Task: estimate the rVV10 result for orthorhombic MnTe in Cmcm ((001) biaxial strain, ε = +4.5%).
Answer: magnetic moment 0.00 μB/atom